Calculated properties

bare Ru(0001) surface, reaction Ru(EtCp)2 → C14H17Ru* + H* (by C-H scission; Ru(EtCp)2 = bis(ethylcyclopentadienyl)ruthenium) at a full inhibitor layer of 1,3-dimethylimidazol-2-ylidene (bound by IMe → C5H7N2* + ½ H2; 3.8 per nm²), less one molecule per cell,, 1.57 nm² surface unit cell, gas-phase pressure of 10 Pa
functional: transition-state theory on rev-vdW-DF2//r2SCAN+rVV10
remark: not checked against measurements; assumes that the H is carried off; with estimated vibrations
log10(r_net / s⁻¹) per site at 150 °C, competing reactions neglected: -2.9
log10(r_net / s⁻¹) per site at 250 °C, competing reactions neglected: -2.7
log10(r_net / s⁻¹) per site at 350 °C, competing reactions neglected: -2.5

bare W(110) surface, reaction Hf(MeCp)2Me(OMe) → Hf(MeCp)2(OMe)* + Me* (Hf(MeCp)2Me(OMe) = methoxo(methyl)bis(methylcyclopentadienyl)hafnium) at a full inhibitor layer of 3-hexyne (bound by hexyne → C6H9* + ½ H2; 3.4 per nm²), less one molecule per cell,, 1.48 nm² surface unit cell, gas-phase pressure of 10 Pa
functional: transition-state theory on r2SCAN+rVV10
remark: not checked against measurements; from a constrained structure, not a true saddle; the product can fall back, so it assumes a further step that takes 1 s; with estimated vibrations
log10(r_net / s⁻¹) per site at 150 °C, competing reactions neglected: -22.1
log10(r_net / s⁻¹) per site at 250 °C, competing reactions neglected: -21.2
log10(r_net / s⁻¹) per site at 350 °C, competing reactions neglected: -20.5

bare Cu(111) surface, reaction [C6H6N]* + Hf(MeCp)2Me(OMe) → Me* + [C6H6N]Hf(MeCp)2(OMe) (Hf(MeCp)2Me(OMe) = methoxo(methyl)bis(methylcyclopentadienyl)hafnium) at a full inhibitor layer of aniline (bound by aniline → C6H6N* + ½ H2; 5.4 per nm²), 1.48 nm² surface unit cell, gas-phase pressure of 10 Pa
functional: transition-state theory on r2SCAN+rVV10
remark: not checked against measurements; a surface atom is drawn up, over an unknown barrier; an inhibitor lifts off the surface, over an unknown barrier; from a constrained structure, not a true saddle; its electronic state is in doubt; the final products' energy is unknown; with estimated vibrations
log10(r_net / s⁻¹) per site at 150 °C, competing reactions neglected: -32.1
log10(r_net / s⁻¹) per site at 250 °C, competing reactions neglected: -26.6
log10(r_net / s⁻¹) per site at 350 °C, competing reactions neglected: -22.9

β-Si3N4(0001) with 6.0 OH/nm² and 6.0 NH/nm², reaction O-H* + Ru(tmm)(CO)3 → O-Ru(CO)3(tmm·H)* (Ru(tmm)(CO)3 = tricarbonyl(trimethylenemethane)ruthenium) at a full inhibitor layer of bis(dimethylamino)dimethylsilane (bound by SiMe2(NMe2)2 + H* → SiC4H12N* + C2H7N; 2.0 per nm²), 1.50 nm² surface unit cell, gas-phase pressure of 10 Pa
functional: transition-state theory on HSE06-D3(BJ)//r2SCAN+rVV10
remark: not checked against measurements; a structure isn't fully relaxed; from a constrained structure, not a true saddle; the final products' energy is unknown; the slab has a lower form; with estimated vibrations
log10(r_net / s⁻¹) per site at 150 °C, competing reactions neglected: -45.9
log10(r_net / s⁻¹) per site at 250 °C, competing reactions neglected: -37.3
log10(r_net / s⁻¹) per site at 350 °C, competing reactions neglected: -31.4

amorphous HfO2 film surface with an areal OH density of 6.7/nm², reaction Hf(NMe2)4 → HfC8H24N4(H)* (in which the surface's O-H bond parts, with what it took from the surface in brackets; Hf(NMe2)4 = tetrakis(dimethylamido)hafnium) at a full inhibitor layer of hexamethyldisilazane (bound by SiMe3(NHSiMe3) + H* → SiC3H9* + SiC3H11N; 2.5 per nm²), 1.19 nm² surface unit cell, gas-phase pressure of 10 Pa
functional: transition-state theory on HSE06-D3(BJ)//r2SCAN+rVV10
remark: not checked against measurements; a product has no bond to the surface, and might desorb; one patch of a glass that a learned potential made; the product can fall back, so it assumes a further step that takes 1 s; with estimated vibrations
log10(r_net / s⁻¹) per site at 150 °C, competing reactions neglected: -13.9
log10(r_net / s⁻¹) per site at 250 °C, competing reactions neglected: -15.2
log10(r_net / s⁻¹) per site at 350 °C, competing reactions neglected: -16.1

amorphous Al2O3 film surface with an areal OH density of 7.2/nm², reaction MoCl5 → MoCl4* + Cl* at a full inhibitor layer of HCOOH (bound by HCOOH + OH* → CHO2* + H2O; 4.5 per nm²), less one molecule per cell,, 1.11 nm² surface unit cell, gas-phase pressure of 10 Pa
functional: transition-state theory on r2SCAN+rVV10
remark: not checked against measurements; from a constrained structure, not a true saddle; one patch of a glass that a learned potential made; the product can fall back, so it assumes a further step that takes 1 s; the slab has a lower form; with estimated vibrations
log10(r_net / s⁻¹) per site at 250 °C, competing reactions neglected: -20.2
log10(r_net / s⁻¹) per site at 400 °C, competing reactions neglected: -17.8
log10(r_net / s⁻¹) per site at 550 °C, competing reactions neglected: -17.1

amorphous SiO2 with 4.1 OH per nm², reaction C7H18NO2Si* + H* → C3H9N + C4H10O2Si* at a full inhibitor layer of (3-aminopropyl)triethoxysilane (bound by APTES + H* → SiC7H18NO2* + C2H6O; 1.4 per nm²), 1.45 nm² cell
functional: transition-state theory on r2SCAN+rVV10
remark: this method missed its lab check on layers' densities and losses; a higher saddle may lie on the way; one patch of a glass that a learned potential made; the saddle covers only part of the step; the slab has a lower form
log10(r_net / s⁻¹) per site at 150 °C, competing reactions neglected: -15.1
log10(r_net / s⁻¹) per site at 250 °C, competing reactions neglected: -9.5
log10(r_net / s⁻¹) per site at 350 °C, competing reactions neglected: -5.7
log10(r_net / s⁻¹) per site at 450 °C, competing reactions neglected: -3.0

bare Mo(110) surface, reaction [CH3O3S]* + MoCl5 → Cl* + [CH3O3S]MoCl4* at a full inhibitor layer of methanesulfonic acid (bound by MeSO3H → CH3SO3* + ½ H2; 5.9 per nm²), 1.54 nm² surface unit cell, gas-phase pressure of 10 Pa
functional: transition-state theory on rev-vdW-DF2//r2SCAN+rVV10
remark: not checked against measurements; each molecule is taken to wait as the bound ion; from a constrained structure, not a true saddle; includes a rearrangement of the surface; the adsorbed precursor is ionized, so this holds only at about one per cell; the product can fall back, so it assumes a further step that takes 1 s; the top may be a constrained point on the way into the layer; with estimated vibrations
log10(r_net / s⁻¹) per site at 250 °C, competing reactions neglected: -16.0
log10(r_net / s⁻¹) per site at 400 °C, competing reactions neglected: -15.6
log10(r_net / s⁻¹) per site at 550 °C, competing reactions neglected: -15.4

TiN(100) (clean surface), reaction [C2H3O2]* + Mo(NtBu)2(NMe2)2 → NMe2* + [C2H3O2]Mo(NtBu)2(NMe2)* (Mo(NtBu)2(NMe2)2 = bis(tert-butylimido)bis(dimethylamido)molybdenum) at a full inhibitor layer of acetic acid (bound by AcOH → C2H3O2* + ½ H2; 5.6 per nm²), 1.78 nm² surface unit cell, gas-phase pressure of 10 Pa
functional: transition-state theory on r2SCAN+rVV10
remark: not checked against measurements; from a constrained structure, not a true saddle; its electronic state is in doubt; the final products' energy is unknown; with estimated vibrations
log10(r_net / s⁻¹) per site at 150 °C, competing reactions neglected: -46.6
log10(r_net / s⁻¹) per site at 250 °C, competing reactions neglected: -39.1
log10(r_net / s⁻¹) per site at 350 °C, competing reactions neglected: -34.0

Cu2O(100) with 5.6 bridging OH per nm² (a model of copper's native oxide), reaction Ru(tmm)(CO)3 → C7H5O3Ru* + H* (by C-H scission; Ru(tmm)(CO)3 = tricarbonyl(trimethylenemethane)ruthenium), 1.43 nm² cell, gas at 10 Pa
functional: transition-state theory on optB88-vdW//r2SCAN+rVV10
remark: r2SCAN+rVV10 missed its lab check on sticking probabilities; a by-product's leaving isn't counted; a lower path may exist; the product can fall back, so it assumes a further step that takes 1 s; with estimated vibrations
log10(r_net / s⁻¹) per site at 150 °C, competing reactions neglected: -11.6
log10(r_net / s⁻¹) per site at 250 °C, competing reactions neglected: -12.0
log10(r_net / s⁻¹) per site at 350 °C, competing reactions neglected: -12.3
log10(r_net / s⁻¹) per site at 450 °C, competing reactions neglected: -12.5